- monoclinic Ir1 Si2 V5 in Pm: r2SCAN crystal density 8.17 g/cm³, formation energy ΔEcp relative to the most competing phases 7 meV/atom, atomization energy per atom 5.62 eV atom⁻¹, density of states at the Fermi energy 0.59 per eV per atom
- tetragonal Al1 Ni6 Ti1 in P4/mmm: r2SCAN crystal density 7.95 g/cm³, formation energy ΔEcp relative to the most competing phases -3 meV/atom, atomization energy per atom 4.98 eV atom⁻¹, density of states at the Fermi energy 0.57 per eV per atom
- Ni2(PO4)F in I41/amd: r2SCAN+U crystal density 4.36 g/cm³
- orthorhombic Be2 Fe5 P1 in Ima2: r2SCAN crystal density 6.58 g/cm³, formation energy ΔEcp relative to the most competing phases 42 meV/atom, atomization energy per atom 4.47 eV atom⁻¹, density of states at the Fermi energy 0.51 per eV per atom
- Cu3Mg2GaO8 in R-3m: r2SCAN crystal density 5.06 g/cm³, formation energy ΔEcp relative to the most competing phases 21 meV/atom, atomization energy per atom 4.45 eV atom⁻¹
- orthorhombic F4 H2 Mg1 in Pnnm: r2SCAN+rVV10 crystal density 2.46 g/cm³, formation energy ΔEcp relative to the most competing phases 27 meV/atom, atomization energy per atom 4.03 eV atom⁻¹
- trigonal Au2 Ca1 Si2 Sr1 in P-3m1: r2SCAN crystal density 6.89 g/cm³, atomization energy per atom 4.05 eV atom⁻¹, density of states at the Fermi energy 0.442 per eV per atom
- monoclinic S2 Sc1 Te1 Tm1 in C2/m: r2SCAN crystal density 5.00 g/cm³, formation energy ΔEcp relative to the most competing phases 14 meV/atom